1. Cd2Mn [#123], cell parameters taken from MnAl2: TM average DOS within approximately ±0.2 eV of the Fermi level 0.836 states/eV per atom, spin polarisation of the electronic states near the Fermi level -51.68 %, largest single-site spin moment (m_max) 2.452 μ_B
2. Lu2Fe2O3Se2 [I4/mmm]: DFT (r2SCAN) average DOS within approximately ±0.2 eV of the Fermi level 0.236 states/eV per atom, spin polarisation of the electronic states near the Fermi level -99.25 %, largest single-site spin moment (m_max) 3.225 μ_B